Relaxed structures from a DFT study of Al(CH3CH(CH2)CH3)I2 adsorbed on Al/Cu-terminated θ-CuAl2(101)

They can include metastable forms and reference structures, such as a clean host or a free molecule. Learned potentials proposed many of the starting structures, and made any amorphous part.

A slab (Al49C4Cu24H9I2), relaxed in rev-vdW-DF2 with the first 30 atoms held:
88
Lattice="12.0884 0 0 -3.0221 11.6434 0 0 0 25" pbc="T T F"
Al 3.979 2.763 6
Al 10.023 2.763 6
Al 0.957 6.644 6
Al 7.001 6.644 6
Al -2.065 10.525 6
Al 3.979 10.525 6
Cu 0 1.254 6.348
Cu 6.044 1.254 6.348
Cu 3.022 5.135 6.348
Cu 9.066 5.135 6.348
Cu 0 9.016 6.348
Cu 6.044 9.016 6.348
Al 0.957 3.626 6.696
Al 7.001 3.626 6.696
Al 3.979 7.507 6.696
Al 10.023 7.507 6.696
Al 0.957 11.388 6.696
Al 7.001 11.388 6.696
Al 2.065 1.235 7.896
Al 8.11 1.235 7.896
Al -0.957 5.116 7.896
Al 5.088 5.116 7.896
Al 2.065 8.997 7.896
Al 8.11 8.997 7.896
Cu 3.022 3.607 8.244
Cu 9.066 3.607 8.244
Cu 0 7.488 8.244
Cu 6.044 7.488 8.244
Cu 3.022 11.369 8.244
Cu 9.066 11.369 8.244
Al 5.073 2.093 8.596
Al 11.117 2.1 8.579
Al 2.047 5.953 8.587
Al 8.113 5.978 8.593
Al -1.007 9.824 8.591
Al 5.057 9.824 8.587
Al 7.018 3.591 9.744
Al 3.99 7.429 9.744
Al 0.94 11.331 9.721
Al 6.978 11.37 9.664
Al 0.979 3.561 9.759
Al 10.047 7.45 9.794
Cu 3.006 2.04 10.133
Cu 9.037 2.058 10.141
Cu -0.006 5.909 10.14
Cu 6.037 5.925 10.148
Cu 2.997 9.813 10.164
Cu 9.042 9.813 10.198
Al 0.968 0.484 10.512
Al 6.981 0.511 10.467
Al 3.983 4.378 10.502
Al 10.051 4.358 10.499
Al 0.975 8.24 10.523
Al 7.054 8.237 10.515
Al 11.09 1.973 11.628
Al 8.092 5.843 11.627
Al 5.07 9.745 11.583
Al -0.917 9.782 11.595
Al 5.001 1.993 11.68
Al 2.016 5.865 11.665
Cu 3.046 0.423 12.019
Cu 9.049 0.443 11.972
Cu 0.046 4.266 12.031
Cu 6.048 4.316 12.031
Cu 3.048 8.181 12
Cu 9.152 8.146 12.088
Al 7.75 10.466 12.235
Al 7.646 2.507 12.299
Al 4.674 6.393 12.347
Al 1.674 2.484 12.358
Al -1.323 6.315 12.358
Al 1.798 10.427 12.359
Al 8.392 0.631 14.23
I 8.492 9.319 14.494
H 9.654 3.393 14.601
H 11.228 1.429 14.655
I 3.173 10.956 14.949
H -0.829 3.858 15.2
C 10.374 3.243 15.425
C 10.745 1.769 15.597
C 9.49 0.913 15.845
H 6.746 11.547 16.2
H 9.908 3.633 16.345
H 0.593 2.197 16.516
H 8.873 1.359 16.647
C -0.309 1.596 16.714
H -0.003 0.544 16.81
H 11.36 1.918 17.681

A slab (Al49C4Cu24H9I2), relaxed in rev-vdW-DF2 with the first 30 atoms held:
88
Lattice="12.0884 0 0 -3.0221 11.6434 0 0 0 25" pbc="T T F"
Al 3.979 2.763 6
Al 10.023 2.763 6
Al 0.957 6.644 6
Al 7.001 6.644 6
Al -2.065 10.525 6
Al 3.979 10.525 6
Cu 0 1.254 6.348
Cu 6.044 1.254 6.348
Cu 3.022 5.135 6.348
Cu 9.066 5.135 6.348
Cu 0 9.016 6.348
Cu 6.044 9.016 6.348
Al 0.957 3.626 6.696
Al 7.001 3.626 6.696
Al 3.979 7.507 6.696
Al 10.023 7.507 6.696
Al 0.957 11.388 6.696
Al 7.001 11.388 6.696
Al 2.065 1.235 7.896
Al 8.11 1.235 7.896
Al -0.957 5.116 7.896
Al 5.088 5.116 7.896
Al 2.065 8.997 7.896
Al 8.11 8.997 7.896
Cu 3.022 3.607 8.244
Cu 9.066 3.607 8.244
Cu 0 7.488 8.244
Cu 6.044 7.488 8.244
Cu 3.022 11.369 8.244
Cu 9.066 11.369 8.244
Al 5.061 2.078 8.586
Al 11.113 2.08 8.579
Al 2.024 5.943 8.601
Al 8.078 5.954 8.579
Al -0.966 9.866 8.575
Al 5.074 9.851 8.59
Al 0.98 3.543 9.735
Al 7.016 3.545 9.735
Al 3.954 7.461 9.71
Al 10.002 7.494 9.693
Al 7.017 11.344 9.743
Al 0.976 11.334 9.76
Cu 3.014 9.81 10.138
Cu 9.048 9.821 10.129
Cu 3.014 2.039 10.152
Cu 9.054 2.027 10.156
Cu -0.021 5.938 10.195
Cu 6.004 5.935 10.165
Al 0.97 0.492 10.511
Al 7.01 0.488 10.509
Al 10.063 4.324 10.505
Al 3.978 4.381 10.538
Al 0.977 8.265 10.507
Al 6.987 8.281 10.463
Al 8.08 5.875 11.517
Al -0.997 9.752 11.629
Al 5.037 1.98 11.666
Al 11.095 1.964 11.662
Al 2.08 5.902 11.662
Al 5.015 9.743 11.693
Cu 3.047 0.408 12.038
Cu 9.087 0.404 12.045
Cu 0.075 4.268 11.989
Cu 6.079 4.286 11.983
Cu 3.033 8.197 12.027
Cu 9.074 8.219 11.979
Al -1.397 6.434 12.261
Al 4.851 6.615 12.33
Al 1.676 10.28 12.347
Al 7.691 10.252 12.312
Al 1.676 2.473 12.369
Al 7.692 2.483 12.354
Al 8.731 7.958 14.307
H -2.214 10.721 14.436
I 6.363 6.713 14.841
I 10.55 5.793 14.895
H -0.462 8.999 14.917
H 0.087 10.619 15.406
C -2.081 10.369 15.485
C -0.655 9.832 15.614
C 8.968 9.272 15.77
H 7.962 9.721 15.882
H 1.464 0.739 16.153
H 11.813 0.365 16.263
C -2.287 11.59 16.387
H -0.476 9.454 16.634
H 9.193 8.766 16.726
H -2.163 11.314 17.447

A slab (Al49C4Cu24H9I2), relaxed in rev-vdW-DF2 with the first 30 atoms held:
88
Lattice="12.0884 0 0 -3.0221 11.6434 0 0 0 25" pbc="T T F"
Al 3.979 2.763 6
Al 10.023 2.763 6
Al 0.957 6.644 6
Al 7.001 6.644 6
Al -2.065 10.525 6
Al 3.979 10.525 6
Cu 0 1.254 6.348
Cu 6.044 1.254 6.348
Cu 3.022 5.135 6.348
Cu 9.066 5.135 6.348
Cu 0 9.016 6.348
Cu 6.044 9.016 6.348
Al 0.957 3.626 6.696
Al 7.001 3.626 6.696
Al 3.979 7.507 6.696
Al 10.023 7.507 6.696
Al 0.957 11.388 6.696
Al 7.001 11.388 6.696
Al 2.065 1.235 7.896
Al 8.11 1.235 7.896
Al -0.957 5.116 7.896
Al 5.088 5.116 7.896
Al 2.065 8.997 7.896
Al 8.11 8.997 7.896
Cu 3.022 3.607 8.244
Cu 9.066 3.607 8.244
Cu 0 7.488 8.244
Cu 6.044 7.488 8.244
Cu 3.022 11.369 8.244
Cu 9.066 11.369 8.244
Al 5.06 2.066 8.586
Al 11.077 2.059 8.596
Al 2.053 5.974 8.595
Al 8.094 5.982 8.576
Al -0.976 9.835 8.586
Al 5.089 9.858 8.592
Al 0.937 3.57 9.716
Al 6.982 3.61 9.676
Al 3.996 7.471 9.744
Al 0.97 11.31 9.739
Al 10.044 7.446 9.755
Al 7.022 11.331 9.796
Cu -0.012 5.921 10.13
Cu 6.016 5.938 10.143
Cu 3.014 9.803 10.149
Cu 9.06 9.794 10.139
Cu 2.993 2.051 10.163
Cu 9.037 2.051 10.208
Al 0.968 0.483 10.527
Al 7.056 0.464 10.503
Al 3.969 4.387 10.469
Al 10.04 4.364 10.514
Al 7.031 8.242 10.496
Al 0.961 8.258 10.502
Al 5.064 1.98 11.565
Al 11.165 2.019 11.61
Al 8.082 5.864 11.605
Al 5.069 9.718 11.626
Al 1.981 5.87 11.68
Al -1.008 9.744 11.665
Cu 3.047 0.412 11.991
Cu 0.023 4.307 12.02
Cu 6.048 4.334 11.994
Cu 3.023 8.194 12.033
Cu 9.113 8.153 12.03
Cu 9.147 0.378 12.093
Al 7.699 2.64 12.248
Al 1.81 2.684 12.347
Al -1.335 6.381 12.346
Al 4.622 6.387 12.296
Al 7.745 10.198 12.361
Al 1.649 10.267 12.35
Al 5.421 4.551 14.256
H 6.89 7.192 14.447
I 8.331 1.426 14.511
H 8.519 5.154 14.601
I 3.235 3.095 14.879
C 6.969 7.305 15.544
C 8.6 5.386 15.678
H 7.761 8.046 15.731
H 9.43 6.1 15.8
H 6.016 7.723 15.907
C 6.127 4.966 16.063
H 8.871 4.453 16.194
C 7.288 5.964 16.209
H 6.384 3.998 16.534
H 5.24 5.336 16.612
H 7.427 6.157 17.291

A slab (Al49C4Cu24H9I2), relaxed in rev-vdW-DF2 with the first 30 atoms held:
88
Lattice="12.0884 0 0 -3.0221 11.6434 0 0 0 25" pbc="T T F"
Al 3.979 2.763 6
Al 10.023 2.763 6
Al 0.957 6.644 6
Al 7.001 6.644 6
Al -2.065 10.525 6
Al 3.979 10.525 6
Cu 0 1.254 6.348
Cu 6.044 1.254 6.348
Cu 3.022 5.135 6.348
Cu 9.066 5.135 6.348
Cu 0 9.016 6.348
Cu 6.044 9.016 6.348
Al 0.957 3.626 6.696
Al 7.001 3.626 6.696
Al 3.979 7.507 6.696
Al 10.023 7.507 6.696
Al 0.957 11.388 6.696
Al 7.001 11.388 6.696
Al 2.065 1.235 7.896
Al 8.11 1.235 7.896
Al -0.957 5.116 7.896
Al 5.088 5.116 7.896
Al 2.065 8.997 7.896
Al 8.11 8.997 7.896
Cu 3.022 3.607 8.244
Cu 9.066 3.607 8.244
Cu 0 7.488 8.244
Cu 6.044 7.488 8.244
Cu 3.022 11.369 8.244
Cu 9.066 11.369 8.244
Al 5.061 2.078 8.586
Al 11.113 2.08 8.579
Al 2.024 5.943 8.601
Al 8.079 5.954 8.579
Al -0.965 9.866 8.575
Al 5.074 9.851 8.59
Al 0.98 3.544 9.735
Al 7.016 3.545 9.736
Al 3.954 7.461 9.711
Al 10.003 7.494 9.693
Al 7.017 11.344 9.742
Al 0.976 11.334 9.76
Cu 3.015 9.809 10.139
Cu 9.048 9.821 10.129
Cu 3.014 2.039 10.152
Cu 9.054 2.027 10.156
Cu -0.021 5.938 10.196
Cu 6.004 5.935 10.165
Al 0.97 0.492 10.511
Al 7.01 0.488 10.509
Al 10.063 4.325 10.506
Al 3.978 4.381 10.537
Al 0.978 8.265 10.507
Al 6.988 8.281 10.463
Al 8.08 5.876 11.519
Al -0.996 9.752 11.629
Al 5.037 1.98 11.666
Al 11.095 1.965 11.662
Al 2.08 5.902 11.662
Al 5.016 9.743 11.692
Cu 3.047 0.408 12.038
Cu 9.086 0.404 12.045
Cu 0.075 4.268 11.989
Cu 6.078 4.287 11.984
Cu 3.035 8.196 12.027
Cu 9.074 8.219 11.979
Al -1.397 6.435 12.262
Al 4.852 6.613 12.333
Al 1.676 10.279 12.347
Al 7.691 10.252 12.312
Al 1.676 2.474 12.369
Al 7.692 2.484 12.353
Al 8.738 7.967 14.309
H -2.185 10.716 14.416
I 6.369 6.731 14.846
I 10.553 5.8 14.898
H -0.441 8.996 14.937
H 0.107 10.623 15.404
C -2.062 10.378 15.471
C -0.637 9.841 15.618
C 8.984 9.288 15.764
H 7.979 9.742 15.873
H 1.482 0.758 16.111
H 11.829 0.389 16.214
C -2.272 11.614 16.352
H -0.467 9.48 16.646
H 9.206 8.787 16.723
H -2.156 11.355 17.417

A slab (Al49C4Cu24H9I2), relaxed in rev-vdW-DF2 with the first 30 atoms held:
88
Lattice="12.0884 0 0 -3.0221 11.6434 0 0 0 25" pbc="T T F"
Al 3.979 2.763 6
Al 10.023 2.763 6
Al 0.957 6.644 6
Al 7.001 6.644 6
Al -2.065 10.525 6
Al 3.979 10.525 6
Cu 0 1.254 6.348
Cu 6.044 1.254 6.348
Cu 3.022 5.135 6.348
Cu 9.066 5.135 6.348
Cu 0 9.016 6.348
Cu 6.044 9.016 6.348
Al 0.957 3.626 6.696
Al 7.001 3.626 6.696
Al 3.979 7.507 6.696
Al 10.023 7.507 6.696
Al 0.957 11.388 6.696
Al 7.001 11.388 6.696
Al 2.065 1.235 7.896
Al 8.11 1.235 7.896
Al -0.957 5.116 7.896
Al 5.088 5.116 7.896
Al 2.065 8.997 7.896
Al 8.11 8.997 7.896
Cu 3.022 3.607 8.244
Cu 9.066 3.607 8.244
Cu 0 7.488 8.244
Cu 6.044 7.488 8.244
Cu 3.022 11.369 8.244
Cu 9.066 11.369 8.244
Al 5.074 2.102 8.577
Al 11.118 2.092 8.596
Al 2.069 5.979 8.593
Al 8.09 5.954 8.588
Al -0.986 9.826 8.586
Al 5.035 9.823 8.593
Al 0.974 3.591 9.742
Al 10.035 7.43 9.744
Al 6.984 11.329 9.721
Al 0.936 11.371 9.667
Al 7.023 3.563 9.762
Al 4.002 7.451 9.797
Cu 9.052 2.039 10.133
Cu 2.996 2.059 10.138
Cu -0.007 5.924 10.148
Cu 6.037 5.911 10.141
Cu 2.997 9.813 10.203
Cu 9.04 9.813 10.163
Al 0.942 0.508 10.465
Al 7.017 0.482 10.512
Al 4.007 4.36 10.499
Al 10.027 4.378 10.502
Al 1.011 8.233 10.511
Al 7.017 8.243 10.525
Al 5.052 1.976 11.621
Al 2.046 5.842 11.63
Al -0.977 9.745 11.576
Al 5.126 9.78 11.602
Al 11.047 1.991 11.679
Al 8.06 5.866 11.665
Cu 3.015 0.449 11.975
Cu 9.093 0.422 12.021
Cu 0.003 4.314 12.031
Cu 6.09 4.269 12.033
Cu 9.093 8.181 11.999
Cu 3.104 8.146 12.094
Al 1.681 10.44 12.24
Al 1.601 2.505 12.29
Al -1.371 6.39 12.35
Al 7.719 2.484 12.355
Al 4.72 6.316 12.362
Al 7.856 10.437 12.363
Al 2.42 0.679 14.244
H 3.512 3.517 14.479
I 2.372 9.282 14.51
I -2.807 10.962 14.921
H 5.072 3.21 15.276
C 4.024 3.494 15.46
H 4.474 0.798 15.723
H 1.308 2.962 15.724
C 3.419 1.07 15.912
H 4.014 4.524 15.851
C 3.331 2.523 16.418
H 3.051 0.373 16.686
C 1.882 2.946 16.669
H 1.828 3.959 17.098
H 1.372 2.255 17.357
H 3.868 2.575 17.385
